## beta-Ga2O3, magnesium incorporated on the gallium sublattice, charge 0, spin 1/2, on the Ga site with 6 O at a mean 2.00 Å, about C1 symmetry, nucleus: Ga with 4 O at 1.81 to 1.86 Å, 3.29 Å from the atom with the most spin
HSE results
remark: the isotropic part lacks core polarization
⁶⁹Ga A-tensor eigenvalue of least magnitude: -4.89 MHz
intermediate-magnitude principal value of the ⁶⁹Ga hyperfine tensor: -6.23 MHz
⁶⁹Ga principal hyperfine coupling constant (largest in magnitude): -6.56 MHz

## β-Si3N4 (P63/m), boron incorporated on the silicon sublattice, charge 0, Cs symmetry, local vibrational mode: the 2nd highest of 2, in a phonon gap
HSE06 at r²SCAN's lattice results
remark: its lab check passed, but had no case like this
harmonic frequency calculated in the 84-atom host supercell with one k-point: 846 cm-1

## gas-phase dissociative ionization e⁻ + dmap → (CH3)2NCH2CHO⁺ + CH3 + 2 e⁻, parent molecule: 1-dimethylamino-2-propoxyl radical
r²SCAN-D4//ωB97X-D3(BJ) results
remark: not checked against measurements
thermodynamic energy threshold E_thr at 0 K: 8.14 eV

## Si–N bond rupture upon H3PO4 attack on the silicon nitride model compound Si(NHSiH3)2(OH)-NHSiH3 in aqueous media, 3 further explicit waters, etchant at 1 mol/L, associative path
LC-ωPBE-D3(BJ)/SMD//B3LYP-D4 results
remark: this method missed its lab check; the vibrations don't confirm a saddle; ωB97M-V's Si-N barriers are far below those from measured etch rates
effective activation Gibbs energy at 25 °C (maximum rise above the lowest preceding minimum, reactants included): 42.0 kJ mol⁻¹
log10 of the Eyring rate constant per bond (s⁻¹) at 25 °C and 1 M etchant: 5.4

## H2O2 on TiN(111) covered by a full layer of O at the positions the next N atoms would take, coverage 1.08 per nm², intact
r²SCAN+rVV10 results
remark: an idealized termination; at best metastable, as a reacted form is lower in r2SCAN+rVV10
closest bonding distance of adsorbate O to surface Ti: 2.30 angstrom
minimum H···O distance of the O–H···O hydrogen bonds donated by the adsorbate: 1.93 angstrom
largest change in d(O–O) from the free to the adsorbed molecule: -0.012 angstrom
largest change in O–H bond distance upon adsorption: 0.012 angstrom

## amorphous In-Ga oxide (In:Ga = 1:1), O atom (neighbours Ga at 1.81 Å (which has 4 O), In at 2.08 Å (5 O), In at 2.20 Å (6 O); 2.58 Å from the defect) at interstitial H (charge -1; as H on metal; nearest metals In at 1.8 Å, Ga at 2.7 Å, In at 2.8 Å, Ga at 2.9 Å and Ga at 3.1 Å)
r²SCAN results
remark: not checked against measurements; a learned potential made the glass; usually not the lowest form at this charge; without the cell's charged background, about 0.2 eV higher per unit of positive charge; with the core hole its sign may differ
initial-state O 1s binding energy relative to the average for oxygen in the defect-free film: -0.43 eV
O 1s binding energy shift in the initial-state approximation, relative to the same atom without the defect: -0.39 eV

## Zr (P63/mmc), dissolved Ru
r²SCAN results
remark: this method missed its lab check on differences between solutes
equilibrium Ea for diffusion via vacancies, from the ground-state site: 2.94 eV

## InP (F-43m), Ge on P's site at the P core of the 30° Shockley partial, Burgers vector 1/6⟨112⟩, line along ⟨110⟩, glide plane (111), core structure: glide set, with its core atoms paired along the line, one defect per 16.7 Å of line
HSE06 on r²SCAN geometries results
remark: the same calculation in r2SCAN missed its lab check in Si; includes the potential of a charged line, which depends on the cell
dislocation binding energy of the defect with charge -1, positive if attractive: 0.65 eV

## star-C4 adsorbed on Ru(0001), star-C4: three bare carbon atoms around a fourth
rev-vdW-DF2 results
shortest interfacial C–Ru bond, adsorbate C to surface Ru: 2.02 angstrom
C–C bond distance in the adsorbate: 1.51 angstrom

## α-cristobalite SiO2(101) with 4.9 single silanols per nm², band of the bend of OH bonded to Si (the highest in wavenumber of 3 such; one mode per cell) at the reacting site after the step O-H* + SiMe2(NMe2)2 → O-SiMe(NMe2)2* + CH4, 1.6 nm² cell
rev-vdW-DF2 results
remark: not checked against measurements; the product may have lower forms
IIR per cell (E ⊥ surface): 52 km/mol

## one Sb atom on free-standing pristine hexagonal bilayer SiO2
rev-vdW-DF2 on r²SCAN+rVV10 geometries results
remark: the same calculation in r2SCAN+rVV10 missed its lab check
−ΔE_ads at the most stable site, relative to the free atom: 0.15 eV

## GaAs, complex of oxygen incorporated on the arsenic sublattice and an interstitial hydrogen atom, charge 0
r²SCAN results
atoms-in-molecules (AIM) charge of one gallium atom 6.2 Å from the defect's center: 0.67 e